Compound & Space group & Case & Functional & Remark & Result \\
\hline
Cr5Ge3 & I4/mcm, tetragonal & dilute As impurity & r2SCAN meta-GGA & it replaces Ge & enthalpy of dissolution per solute atom at saturation 0.46 eV; volume difference relative to the pure host 2.1 Å³ per solute atom \\
MnGaGe & P4/nmm & dilute P solute & r2SCAN meta-GGA & it replaces Ge & enthalpy of dissolution per solute atom at saturation 0.52 eV; volume difference relative to the pure host -2.4 Å³ per solute atom \\
zinc-blende mercury(II) telluride & - & dilute Ru impurity & r2SCAN+rVV10 & it replaces Hg & enthalpy of dissolution per solute atom at saturation 2.40 eV; volume difference relative to the pure host -18.1 Å³ per solute atom \\
Cu9Ga4 & P-43m, cubic & dilute Si impurity & r2SCAN meta-GGA & it replaces Cu & enthalpy of dissolution per solute atom at saturation -0.13 eV; volume difference relative to the pure host 1.1 Å³ per solute atom \\
Cu2MnAl Heusler alloy & - & dilute Ge impurity & r2SCAN meta-GGA & it replaces Al & enthalpy of dissolution per solute atom at saturation 0.53 eV; volume difference relative to the pure host 1.2 Å³ per solute atom \\
α-Ta2C & P-3m1 & dilute Co solute & r2SCAN meta-GGA & it replaces Ta & enthalpy of dissolution per solute atom at saturation 2.21 eV; volume difference relative to the pure host -4.4 Å³ per solute atom; magnetic moment of the solute atom 1.6 μ_B \\
Ti2GeSi3 & C2221 & dilute As solute & r2SCAN meta-GGA & it replaces Ge & enthalpy of dissolution per solute atom at saturation 0.23 eV; volume difference relative to the pure host -0.4 Å³ per solute atom \\
Hf3Cu4Si2 & P-62m, hexagonal & dilute B_Si & r2SCAN meta-GGA & - & enthalpy of dissolution per solute atom at saturation 0.72 eV; volume difference relative to the pure host -7.9 Å³ per solute atom \\
SrPtIn & Pnma, orthorhombic & dilute Au impurity & r2SCAN meta-GGA & it replaces Pt & enthalpy of dissolution per solute atom at saturation 0.00 eV; volume difference relative to the pure host 4.9 Å³ per solute atom \\
khatyrkite (copper dialuminide) & - & dilute W impurity & r2SCAN meta-GGA & it replaces Al & enthalpy of dissolution per solute atom at saturation 2.32 eV; volume difference relative to the pure host -2.3 Å³ per solute atom \\
CaAuBi & F-43m & dilute Mo solute & r2SCAN+rVV10 & it replaces Ca & enthalpy of dissolution per solute atom at saturation 2.74 eV; volume difference relative to the pure host -6.1 Å³ per solute atom; magnetic moment of the solute atom 3.0 μ_B \\
Ta2Ge & Pnma, orthorhombic & dilute Au impurity & r2SCAN meta-GGA & it replaces Ge & enthalpy of dissolution per solute atom at saturation 0.63 eV; volume difference relative to the pure host 4.4 Å³ per solute atom \\
B2 FeCo & Pm-3m, cubic & dilute Bi impurity & r2SCAN meta-GGA & it replaces Fe & enthalpy of dissolution per solute atom at saturation 2.57 eV; volume difference relative to the pure host 12.4 Å³ per solute atom \\
Mo2N (dimolybdenum nitride) & I41/amd, tetragonal & dilute As impurity & r2SCAN meta-GGA & it replaces Mo & enthalpy of dissolution per solute atom at saturation 2.39 eV; volume difference relative to the pure host 6.6 Å³ per solute atom \\
V5Ge3 & I4/mcm, tetragonal & dilute Ga impurity & r2SCAN meta-GGA & it replaces Ge & enthalpy of dissolution per solute atom at saturation -0.14 eV; volume difference relative to the pure host 0.5 Å³ per solute atom \\
Sr2CuMnO3S & P4/nmm, tetragonal & dilute Si impurity & r2SCAN meta-GGA & it replaces Mn & enthalpy of dissolution per solute atom at saturation 1.03 eV; volume difference relative to the pure host -3.3 Å³ per solute atom \\
Cr2As & P-62m, hexagonal & dilute Al impurity & r2SCAN meta-GGA & it replaces As & enthalpy of dissolution per solute atom at saturation 0.85 eV; volume difference relative to the pure host 2.9 Å³ per solute atom \\
NbAs (niobium monoarsenide) & I41md, tetragonal & dilute Sc impurity & r2SCAN meta-GGA & it replaces Nb & enthalpy of dissolution per solute atom at saturation 1.31 eV; volume difference relative to the pure host 4.8 Å³ per solute atom \\
ScHf4N5 & I4/m & dilute Cu solute & r2SCAN meta-GGA & it replaces Hf & enthalpy of dissolution per solute atom at saturation 1.40 eV; volume difference relative to the pure host -0.7 Å³ per solute atom \\
Ti2AlC MAX phase & P63/mmc, hexagonal & dilute Cr impurity & r2SCAN meta-GGA & it replaces Ti & enthalpy of dissolution per solute atom at saturation 0.94 eV; volume difference relative to the pure host -6.1 Å³ per solute atom; magnetic moment of the solute atom 1.6 μ_B \\
rock-salt zirconium(IV) carbide & - & dilute Si impurity & r2SCAN meta-GGA & it replaces C & enthalpy of dissolution per solute atom at saturation 2.59 eV; volume difference relative to the pure host 11.9 Å³ per solute atom; binding energy Eb of the most strongly bound adjacent solute–vacancy pair 0.08 eV \\
HfCoSi & Pnma & dilute As solute & r2SCAN meta-GGA & it replaces Si & enthalpy of dissolution per solute atom at saturation 0.01 eV; volume difference relative to the pure host 1.2 Å³ per solute atom \\
stannite Cu2HgSnSe4 & I-42m, tetragonal & dilute C_Se & r2SCAN meta-GGA & - & enthalpy of dissolution per solute atom at saturation 3.61 eV; volume difference relative to the pure host -24.6 Å³ per solute atom \\
CoPd & Cmcm, orthorhombic & dilute Cu impurity & r2SCAN meta-GGA & it replaces Co & enthalpy of dissolution per solute atom at saturation 0.24 eV; volume difference relative to the pure host 1.0 Å³ per solute atom \\
CaIr3Si7 & R-3c, rhombohedral & dilute Ag impurity & r2SCAN meta-GGA & it replaces Ir & enthalpy of dissolution per solute atom at saturation 0.94 eV; volume difference relative to the pure host 6.1 Å³ per solute atom \\
Pt2Si (diplatinum silicide) & I4/mmm, tetragonal & dilute Sr impurity & r2SCAN meta-GGA & it replaces Si & enthalpy of dissolution per solute atom at saturation 3.69 eV; volume difference relative to the pure host 21.8 Å³ per solute atom \\
La5Ru3Al2 & I213 & dilute Ta solute & r2SCAN meta-GGA & it replaces Al & enthalpy of dissolution per solute atom at saturation 1.80 eV; volume difference relative to the pure host 7.7 Å³ per solute atom \\
MnP-type platinum monosilicide & - & dilute Y impurity & r2SCAN meta-GGA & it replaces Si & enthalpy of dissolution per solute atom at saturation 2.38 eV; volume difference relative to the pure host 12.3 Å³ per solute atom \\
W7Mo & Im-3m, cubic & dilute Rh impurity & r2SCAN meta-GGA & it replaces Mo & enthalpy of dissolution per solute atom at saturation 1.32 eV; volume difference relative to the pure host -1.5 Å³ per solute atom; binding energy Eb of the most strongly bound adjacent solute–vacancy pair 0.47 eV \\
MnCu7 & Fm-3m, cubic & dilute Zn impurity & r2SCAN meta-GGA & it replaces Mn & enthalpy of dissolution per solute atom at saturation -0.30 eV; volume difference relative to the pure host -1.9 Å³ per solute atom \\
ErMnNi4 & F-43m & dilute Si solute & r2SCAN meta-GGA & it replaces Ni & enthalpy of dissolution per solute atom at saturation 0.36 eV; volume difference relative to the pure host 0.5 Å³ per solute atom \\
WC-type niobium(III) nitride & P-6m2, hexagonal & dilute Zr_Nb & r2SCAN meta-GGA & - & enthalpy of dissolution per solute atom at saturation 0.99 eV; volume difference relative to the pure host 2.5 Å³ per solute atom \\